FeTiWO6 in P42nm by r²SCAN+U => ⟨q$_{Bader}$⟩(Fe) 1.56 e, ⟨q$_{Bader}$⟩(Ti) 2.42 e, ⟨q$_{Bader}$⟩(W) 3.24 e, ⟨q$_{Bader}$⟩(O) -1.20 e
Ba1 Ni2 Si2 in Cmcm by DFT (r2SCAN) => ⟨q$_{Bader}$⟩(Ba) 1.28 e, ⟨q$_{Bader}$⟩(Ni) -0.60 e, ⟨q$_{Bader}$⟩(Si) -0.04 e
Ga1 Ni1 Rh1 Ti1 in I$\bar{4}$m2 by DFT (r2SCAN) => ⟨q$_{Bader}$⟩(Ti) 1.44 e, ⟨q$_{Bader}$⟩(Ni) -0.46 e, ⟨q$_{Bader}$⟩(Rh) -1.10 e, ⟨q$_{Bader}$⟩(Ga) 0.11 e
Au2 Co1 Ir1 La8 in P2/m by DFT (r2SCAN) => ⟨q$_{Bader}$⟩(La) 1.03 e, ⟨q$_{Bader}$⟩(Co) -1.83 e, ⟨q$_{Bader}$⟩(Ir) -2.30 e, ⟨q$_{Bader}$⟩(Au) -2.04 e
Ir5 Ni1 in Pmmn by DFT (r2SCAN) => ⟨q$_{Bader}$⟩(Ni) 0.34 e, ⟨q$_{Bader}$⟩(Ir) -0.07 e
ordered ScTe$_{0.5}$Se$_{0.5}$ in R$\bar{3}$m by DFT (r2SCAN) => ⟨q$_{Bader}$⟩(Sc) 1.54 e, ⟨q$_{Bader}$⟩(Te) -1.37 e, ⟨q$_{Bader}$⟩(Se) -1.71 e
BaMnCuAs2 in I-4m2 by DFT (r2SCAN) => ⟨q$_{Bader}$⟩(Ba) 1.35 e, ⟨q$_{Bader}$⟩(Mn) 0.85 e, ⟨q$_{Bader}$⟩(Cu) 0.12 e, ⟨q$_{Bader}$⟩(As) -1.16 e
CaPd4Sn12 in Im-3 by DFT (r2SCAN) => ⟨q$_{Bader}$⟩(Ca) 1.42 e, ⟨q$_{Bader}$⟩(Pd) -0.88 e, ⟨q$_{Bader}$⟩(Sn) 0.17 e
BaPd2Si in Cmcm by DFT (r2SCAN) => ⟨q$_{Bader}$⟩(Ba) 1.25 e, ⟨q$_{Bader}$⟩(Pd) -0.75 e, ⟨q$_{Bader}$⟩(Si) 0.25 e
La4 Mg3 Ni2 in P2/m by DFT (r2SCAN) => ⟨q$_{Bader}$⟩(La) 0.90 e, ⟨q$_{Bader}$⟩(Mg) -0.16 e, ⟨q$_{Bader}$⟩(Ni) -1.57 e
Y8PdTe4Se3 in R-3m by r²SCAN+rVV10 => ⟨q$_{Bader}$⟩(Y) 1.68 e, ⟨q$_{Bader}$⟩(Pd) -2.56 e, ⟨q$_{Bader}$⟩(Te) -1.48 e, ⟨q$_{Bader}$⟩(Se) -1.66 e
Au1 Hf2 Rh1 in P4/mmm by DFT (r2SCAN) => ⟨q$_{Bader}$⟩(Hf) 1.60 e, ⟨q$_{Bader}$⟩(Rh) -1.68 e, ⟨q$_{Bader}$⟩(Au) -1.52 e
Cs2KNpCl6 in R-3m by r²SCAN+U => ⟨q$_{Bader}$⟩(Cs) 0.91 e, ⟨q$_{Bader}$⟩(K) 0.85 e, ⟨q$_{Bader}$⟩(Np) 2.09 e, ⟨q$_{Bader}$⟩(Cl) -0.79 e
La1 Ni2 Si2 in I4/mmm by DFT (r2SCAN) => ⟨q$_{Bader}$⟩(La) 1.53 e, ⟨q$_{Bader}$⟩(Ni) -0.51 e, ⟨q$_{Bader}$⟩(Si) -0.26 e
C1 Se1 Y4 in C2/c by DFT (r2SCAN) => ⟨q$_{Bader}$⟩(Y) 1.06 e, ⟨q$_{Bader}$⟩(C) -2.55 e, ⟨q$_{Bader}$⟩(Se) -1.70 e
Ir2 S2 Y7 in Imm2 by DFT (r2SCAN) => ⟨q$_{Bader}$⟩(Y) 1.37 e, ⟨q$_{Bader}$⟩(Ir) -3.14 e, ⟨q$_{Bader}$⟩(S) -1.66 e
C$_{28}$H$_{22}$Cd$_3$O$_{20}$P$_4$ in P$\bar{1}$ by r²SCAN+rVV10 => ⟨q$_{Bader}$⟩(Cd) 1.44 e, ⟨q$_{Bader}$⟩(H) 0.25 e, ⟨q$_{Bader}$⟩(C) 0.12 e, ⟨q$_{Bader}$⟩(P) 3.67 e, ⟨q$_{Bader}$⟩(O) -1.39 e
CaScAu4 in P4/mmm by DFT (r2SCAN) => ⟨q$_{Bader}$⟩(Ca) 1.38 e, ⟨q$_{Bader}$⟩(Sc) 1.71 e, ⟨q$_{Bader}$⟩(Au) -0.77 e
URuSb2 in P4/nmm by DFT (r2SCAN) => ⟨q$_{Bader}$⟩(U) 1.49 e, ⟨q$_{Bader}$⟩(Ru) -0.69 e, ⟨q$_{Bader}$⟩(Sb) -0.40 e
Cr1 F6 Ge1 Mn1 in Cc by r²SCAN+U => ⟨q$_{Bader}$⟩(Mn) 1.65 e, ⟨q$_{Bader}$⟩(Cr) 1.57 e, ⟨q$_{Bader}$⟩(Ge) 1.55 e, ⟨q$_{Bader}$⟩(F) -0.79 e
Y6IrSe3S2 in C2/m by DFT (r2SCAN) => ⟨q$_{Bader}$⟩(Y) 1.75 e, ⟨q$_{Bader}$⟩(Ir) -2.55 e, ⟨q$_{Bader}$⟩(Se) -1.53 e, ⟨q$_{Bader}$⟩(S) -1.68 e
B4 Gd2 O9 in P$\bar{1}$ by DFT (r2SCAN) => ⟨q$_{Bader}$⟩(Gd) 2.25 e, ⟨q$_{Bader}$⟩(B) 2.43 e, ⟨q$_{Bader}$⟩(O) -1.58 e
Br1 C4 Cl1 N2 S2 in Pnma by r²SCAN+rVV10 => ⟨q$_{Bader}$⟩(C) 0.45 e, ⟨q$_{Bader}$⟩(N) -1.32 e, ⟨q$_{Bader}$⟩(S) 0.49 e, ⟨q$_{Bader}$⟩(Br) 0.02 e, ⟨q$_{Bader}$⟩(Cl) -0.15 e
Mg30 Nb1 O32 Zn1 in P4/mmm by DFT (r2SCAN) => ⟨q$_{Bader}$⟩(Mg) 1.74 e, ⟨q$_{Bader}$⟩(Zn) 1.32 e, ⟨q$_{Bader}$⟩(Nb) 1.38 e, ⟨q$_{Bader}$⟩(O) -1.72 e
La4YP5 in I4/m by r²SCAN+rVV10 => ⟨q$_{Bader}$⟩(La) 1.71 e, ⟨q$_{Bader}$⟩(Y) 1.88 e, ⟨q$_{Bader}$⟩(P) -1.74 e
Ru3 Si1 in P4/mmm by DFT (r2SCAN) => ⟨q$_{Bader}$⟩(Ru) -0.30 e, ⟨q$_{Bader}$⟩(Si) 0.90 e
Ga1 Ir1 Mn1 V1 in I$\bar{4}$m2 by DFT (r2SCAN) => ⟨q$_{Bader}$⟩(V) 1.04 e, ⟨q$_{Bader}$⟩(Mn) 0.42 e, ⟨q$_{Bader}$⟩(Ir) -1.55 e, ⟨q$_{Bader}$⟩(Ga) 0.09 e
elpasolite Cs$_2$KCrF$_6$ by r²SCAN+U => ⟨q$_{Bader}$⟩(Cs) 0.92 e, ⟨q$_{Bader}$⟩(K) 0.89 e, ⟨q$_{Bader}$⟩(Cr) 2.05 e, ⟨q$_{Bader}$⟩(F) -0.80 e
YCu4Ge2 in Cmmm by DFT (r2SCAN) => ⟨q$_{Bader}$⟩(Y) 1.71 e, ⟨q$_{Bader}$⟩(Cu) -0.11 e, ⟨q$_{Bader}$⟩(Ge) -0.63 e
Al1 Se8 Ta4 in F$\bar{4}$3m by DFT (r2SCAN) => ⟨q$_{Bader}$⟩(Al) 2.19 e, ⟨q$_{Bader}$⟩(Ta) 1.51 e, ⟨q$_{Bader}$⟩(Se) -1.03 e
Co2 In1 La5 in Immm by DFT (r2SCAN) => ⟨q$_{Bader}$⟩(La) 0.88 e, ⟨q$_{Bader}$⟩(Co) -1.50 e, ⟨q$_{Bader}$⟩(In) -1.41 e
Br1 F5 Pb2 Ra1 in P4/nmm by DFT (r2SCAN) => ⟨q$_{Bader}$⟩(Ra) 1.77 e, ⟨q$_{Bader}$⟩(Pb) 1.51 e, ⟨q$_{Bader}$⟩(Br) -0.73 e, ⟨q$_{Bader}$⟩(F) -0.81 e